DFT results

* zirconium monotelluride (ZrTe) (space group #187): r2SCAN-L reflectance at 589 nm 43.24 %, optical constant n at 589 nm 3.643, extinction coefficient κ (λ = 589 nm) 2.029, optical constant n at 193 nm 1.649, extinction coefficient κ (λ = 193 nm) 2.582
* orthorhombic NiGe (space group Pnma): MVS reflectance at 589 nm 54.01 %, optical constant n at 589 nm 3.345, extinction coefficient κ (λ = 589 nm) 3.196, optical constant n at 193 nm 1.254, extinction coefficient κ (λ = 193 nm) 2.489
* Ta3Al (space group Cmcm): DFT (PBEsol) reflectance at 589 nm 53.93 %, optical constant n at 589 nm 3.430, optical constant n at 193 nm 1.583
* Nb2Pd (space group I4/mcm): DFT (r2SCAN) reflectance at 589 nm 63.61 %, optical constant n at 589 nm 3.287, optical constant n at 193 nm 1.151, extinction coefficient κ (λ = 193 nm) 2.193
* Sr2SiGeO6 (space group P4/mmm), 1 + 1 superlattice: DFT (r2SCAN) reflectance at 589 nm 11.40 %, optical constant n at 589 nm 2.020, extinction coefficient κ (λ = 589 nm) 0.000, optical constant n at 193 nm 2.114, extinction coefficient κ (λ = 193 nm) 0.116
* HgCu₂SbSe₂S₂ (space group #42), 1 + 1 superlattice: DFT (r2SCAN) reflectance at 589 nm 34.43 %, optical constant n at 589 nm 3.223, extinction coefficient κ (λ = 589 nm) 1.352, optical constant n at 193 nm 1.921, extinction coefficient κ (λ = 193 nm) 1.843
* ZrNbGa intermetallic (space group #129): DFT (r2SCAN) reflectance at 589 nm 47.65 %, optical constant n at 589 nm 3.071, extinction coefficient κ (λ = 589 nm) 2.625, optical constant n at 193 nm 1.672, extinction coefficient κ (λ = 193 nm) 1.852
* Zn2VS4 (space group I-4): DFT (PBEsol) reflectance at 589 nm 28.42 %, optical constant n at 589 nm 3.235, extinction coefficient κ (λ = 589 nm) 0.376, optical constant n at 193 nm 2.274, extinction coefficient κ (λ = 193 nm) 1.198
* Ag3Au3Sn2 (space group Pmm2), 1 + 1 superlattice: DFT (r2SCAN) reflectance at 589 nm 74.04 %, optical constant n at 589 nm 2.053, extinction coefficient κ (λ = 589 nm) 4.724, optical constant n at 193 nm 1.125, extinction coefficient κ (λ = 193 nm) 1.613
* FeRuSi4 (space group P4/mmm), 1 + 1 superlattice: WC reflectance at 589 nm 43.42 %, optical constant n at 589 nm 3.930, extinction coefficient κ (λ = 589 nm) 1.865, optical constant n at 193 nm 2.417, extinction coefficient κ (λ = 193 nm) 3.030
* TaRhCoCd intermetallic (space group #119): DFT (r2SCAN) reflectance at 589 nm 59.12 %, optical constant n at 589 nm 3.982, extinction coefficient κ (λ = 589 nm) 3.761, optical constant n at 193 nm 1.158, extinction coefficient κ (λ = 193 nm) 2.230
* ordered Ba₀.₅Ca₀.₅Ag₂ (space group #51), 2 + 2 superlattice: v2-sregTM reflectance at 589 nm 66.79 %, optical constant n at 589 nm 1.366, extinction coefficient κ (λ = 589 nm) 3.295, optical constant n at 193 nm 0.928, extinction coefficient κ (λ = 193 nm) 1.300
* CuIn₂AsS₂ (space group #119): DFT (PBEsol) reflectance at 589 nm 31.42 %, optical constant n at 589 nm 3.308, extinction coefficient κ (λ = 589 nm) 0.856, optical constant n at 193 nm 1.436, extinction coefficient κ (λ = 193 nm) 2.192
* vanadium nickel germanide (VNiGe) (space group #187): DFT (PBEsol) reflectance at 589 nm 45.42 %, optical constant n at 589 nm 3.537, optical constant n at 193 nm 2.045, extinction coefficient κ (λ = 193 nm) 2.402
* KNaNb2O6 (space group P4mm), 2 + 2 superlattice: DFT (r2SCAN) reflectance at 589 nm 16.76 %, optical constant n at 589 nm 2.386, extinction coefficient κ (λ = 589 nm) 0.000, optical constant n at 193 nm 1.018, extinction coefficient κ (λ = 193 nm) 1.132 [experimental value: Na0.5K0.5NbO3 (alloy, Amm2): refractive index 2.247 (film, at 670 nm, in the basal plane, 298 K, waveguide refractometry)]
* manganese platinum selenide (MnPtSe₄) (space group #12): r2SCAN+rVV10 reflectance at 589 nm 47.14 %, optical constant n at 589 nm 3.739, extinction coefficient κ (λ = 589 nm) 2.415, optical constant n at 193 nm 1.665, extinction coefficient κ (λ = 193 nm) 1.320